Calculated properties

moissanite-6H (carborundum), relaxed from P63mc polymorph 2 by GFN1-xTB (tight binding) -> relative total energy (R3m phase taken as zero) 2.02 meV/atom